Calculated properties

FeRhCoGa in F-43m, (110) surface, 4.1 Å film by r2SCAN => magnetic moment 1.3 Bohr magnetons per atom
(1 0 0) TiPt7 surface in No. 139, film thickness 9.7 Å by r²SCAN+SOC => average DOS within approximately ±0.2 eV of the Fermi level 0.838 states/eV per atom
Zr6BiSb in Pm-3 by MVS => average DOS within approximately ±0.4 eV of the Fermi level 1.238 states/eV per atom
SrYZn2Ga2 in P-3m1 by WC => average DOS within approximately ±0.2 eV of the Fermi level 0.404 states/eV per atom
MgYPt4Al2, (11-20) film, about 9 Å thick (on the ordered crystal's own axes), with Li for the outermost Mg by r2SCAN => average DOS within approximately ±0.2 eV of the Fermi level 0.439 states/eV per atom
Cu5Ge in R32, As substituting for Ge, 1 in 4 by r2SCAN => average DOS within approximately ±0.4 eV of the Fermi level 0.284 states/eV per atom
Na2TlPO4 in No. 121 by MS0 (remark: doubtful) => hole conductivity effective mass (directional harmonic mean) 0.864 mₑ
Sr2BeP2 in No. 36 by PET-OMAD-S (machine-learned potential) => incompressibility 47 GPa
ZrV3N4 in No. 221 by PBEsol => average DOS within approximately ±0.4 eV of the Fermi level 0.815 states/eV per atom, highest Gamma-point phonon wavenumber of the calculated cell 696.0 cm-1
Zr2TiGeO8 in No. 12, point defect Va_O^0 (next to 1 Ge and 2 Zr), 36-atom host supercell by HSE06 => mean outward NN displacement Δr around the defect 0.131 angstrom, max. displacement of host atoms 0.627 angstrom
(1 1 0) Ti3RuPd4 surface in No. 123, film thickness 11.2 Å by optB88-vdW => WF 4.6 eV
(0 1 0) Cd2HgS2Se surface in No. 44, film thickness 6.3 Å by HSEsol => theoretical lowest direct bandgap 1.996 eV
(0 1 0) Ga5P3As2 surface in No. 8, film thickness 7.8 Å by r²SCAN+D3(BJ)-ATM => E_vac − E_CBM 4.0 eV
Ta2W3Mo2 in No. 12, point defect Va_W^0 (next to 2 Mo, 4 Ta and 2 W), 28-atom cell, μi = μi(pure element) by r2SCAN (remark: doubtful) => formation enthalpy 3.7 eV
(1 1 0) Fr2NaInF6 surface in No. 225, film thickness 12.7 Å by r²SCAN+SOC => IP 7.7 eV
HgZn4Te5 in No. 44 by HSE06 => theoretical lowest direct bandgap 1.525 eV
MgRh2Al in No. 123 by PBEsol (remark: without LO-TO splitting) => highest Γ-point phonon frequency 371 cm-1
Pt2CuGa in No. 139 by r2SCAN => theoretical VBM–CBM gap 0.0 eV
Cd2Zn2SSe3 in P3m1, neutral H interstitial, 32-atom cell by r2SCAN => max. displacement of host atoms 0.468 angstrom
Ca5Ag4Zn in P4/mmm, (110) surface, 10.3 Å film by r2SCAN => average DOS within approximately ±0.2 eV of the Fermi level 0.752 states/eV per atom
BaHfAs2 in P63/mmc by r2SCAN => average DOS within approximately ±0.2 eV of the Fermi level 0.141 states/eV per atom
6H-barium titanium oxide, point defect W_Ti (site 1 of 2), sublattice concentration 1/6 by HSE06 => theoretical maximum bandgap in the neighbourhood of the Fermi energy 3.102 eV, theoretical energy of the lowest unoccupied state relative to the highest occupied state 0.000 eV; vs lab value: BaTiO3 (perovskite): band gap = 3.2 eV (approximate, undoped)
(1 1 1) VRh3 surface in No. 221, film thickness 4.3 Å by LDA => average DOS within approximately ±0.2 eV of the Fermi level 1.415 states/eV per atom
MgNi2Al in Fm-3m, (110) surface, 6.2 Å film by PBEsol => average DOS within approximately ±0.2 eV of the Fermi level 0.576 states/eV per atom
Ta5W in No. 65, point defect Va_W^0, 24-atom host supercell by r2SCAN => average DOS within approximately ±0.4 eV of the Fermi level 1.089 states/eV per atom
Ba4GeP in P4/mmm, C substituting for P, 1 in 4 by PBEsol => ΔE_sub 4.6 eV
Sc3Ir2Cu in No. 65, point defect Va_Sc^0 (14-fold site), 24-atom host supercell by r²SCAN+SOC => average DOS within approximately ±0.4 eV of the Fermi level 0.478 states/eV per atom
(0 1 0) sodium ozonide surface in No. 44, film thickness 16.2 Å by vdW-DF => average DOS within approximately ±0.2 eV of the Fermi level 0.361 states/eV per atom
CV2 in No. 164, point defect Re_V, sublattice concentration 1/18 by r²SCAN+SOC => ΔE_sub 0.6 eV
Ti2PdS6 in No. 2 by HSE12 => theoretical VBM–CBM gap 1.4 eV
(1 1 0) Ti4FePd3 surface in No. 123, film thickness 8.0 Å by HSE12s => WF 4.0 eV
Sc2PdCu2 in I4/mmm, (101) surface, 9.6 Å film by LDA => WF 3.5 eV